Calculated properties

Calculations on ilmenite nickel titanium oxide (0001) (space group No. 148) (slab thickness = 9.0 Å) with SevenNet-l3i5 (machine-learned potential) yield a specific surface energy of 1.58 J/m².
With r2SCAN meta-GGA, we obtain for cadmium(II) oxide (001) (space group No. 136) (slab thickness = 3.6 Å) a specific surface energy of 0.96 J/m². In the lab, CdO (Fm-3m) shows a mean surface energy of 0.5 J/m² (rough surface enthalpy from heat of dissolution of powder, heat of solution calorimetry).
Calculations on the (010) surface of Cu2SnS3 (space group Cc) (11.4 Å film) with DFT (PBEsol) yield a specific surface energy of 0.50 J/m².
With DFT (PBEsol), we obtain for Al₅PAs₃Sb (010) (space group No. 44) (slab thickness = 6.1 Å) (remark: doubtful: it includes the strain energy of another functional's geometry) a specific surface energy of 0.82 J/m².
Calculations on tetragonal hafnium dioxide (100) (slab thickness = 5.3 Å) with r2SCAN meta-GGA yield a specific surface energy of 2.04 J/m².
With r2SCAN meta-GGA, we obtain for the (10-10) surface of C14 TaCo2 (space group P63/mmc) (12.2 Å film) a specific surface energy of 2.99 J/m².
Calculations on Zn₂CdS₃ (100) (space group No. 119) (slab thickness = 7.9 Å) with Stillinger-Weber (force field) yield a specific surface energy of 1.08 J/m².
With DFT (PBEsol), we obtain for Fe₂CsAs₂ (101) (space group No. 139) (slab thickness = 3.6 Å) a specific surface energy of 0.92 J/m².
Calculations on GaIn₂Sb₂As (010) (space group No. 8) (slab thickness = 4.5 Å) with r2SCAN meta-GGA (remark: doubtful: it includes the strain energy of another functional's geometry) yield a specific surface energy of 0.41 J/m².
Calculations on NbTa₂Ti₃C₆ (100) (space group No. 12) (slab thickness = 9.3 Å) with DFT (PBEsol) (remark: doubtful: it includes the strain energy of another functional's geometry) yield a specific surface energy of 3.85 J/m².
Calculations on the (110) surface of WMoSi4 (space group Cmme) (3.9 Å film) with rev-vdW-DF2 (remark: doubtful: it includes the strain energy of another functional's geometry) yield a specific surface energy of 2.65 J/m².
With DFT (PBEsol), we obtain for Sn₂S₃Te (110) (space group No. 44) (slab thickness = 16.3 Å) (remark: doubtful: it includes the strain energy of another functional's geometry) a specific surface energy of 0.39 J/m².
Calculations on PdHfSi (010) (space group No. 62) (slab thickness = 5.8 Å) with DFT (PBE) yield a specific surface energy of 2.23 J/m².
Calculations on SnGe₄Se₂Te₃ (010) (space group No. 8) (slab thickness = 4.1 Å) with rSCAN (remark: doubtful: it includes the strain energy of another functional's geometry) yield a specific surface energy of 0.15 J/m².
With DFT-LDA, we obtain for a (001) slab of anhydrite (calcium sulphate) (space group No. 63) (slab thickness = 10.5 Å) (remark: doubtful: it includes the strain energy of another functional's geometry) a specific surface energy of 0.49 J/m².
With PBE+D3, we obtain for Al₂AsBi (112̄0) (space group No. 156) (slab thickness = 6.4 Å) (remark: doubtful: it includes the strain energy of another functional's geometry) a specific surface energy of 0.55 J/m².
Calculations on WTaO₄ (100) (space group No. 65) (slab thickness = 10.5 Å) with PET-OMAD-S (machine-learned potential) yield a specific surface energy of 1.53 J/m².
With r2SCAN+D3(BJ)-ATM, we obtain for the (010) surface of Y2ScInN4 (space group C2/m) (8.4 Å film) a specific surface energy of 2.55 J/m².
With revPBE, we obtain for the (111) surface of CaCd3 (space group Pm-3m) (13.2 Å film) a specific surface energy of 0.50 J/m².
With DFT (PBEsol), we obtain for Sn₂SeTe (112̄0) (space group No. 166) (slab thickness = 8.7 Å) a specific surface energy of 0.32 J/m².
With DFT-LDA, we obtain for beta-trisilicon tetranitride (0001) (space group No. 176) (slab thickness = 7.3 Å) (remark: doubtful: it includes the strain energy of another functional's geometry) a specific surface energy of 3.22 J/m². In the lab, Si3N4 (phase not stated) shows a mean surface energy of 1.8 J/m² (powder, clean, not oxidised).
Calculations on Zn₄CdS₅ (100) (space group No. 119) (slab thickness = 7.8 Å) with DFT-LDA (remark: doubtful: it includes the strain energy of another functional's geometry) yield a specific surface energy of 0.66 J/m².
With DFT (PBE), we obtain for hafnium titanate (100) (space group No. 119) (slab thickness = 3.9 Å) a specific surface energy of 0.61 J/m².
Calculations on the (100) surface of β-Ga2O3 (space group C2/m) (6.1 Å film) with DFT (PBEsol) (remark: doubtful: it includes the strain energy of another functional's geometry) yield a specific surface energy of 0.62 J/m².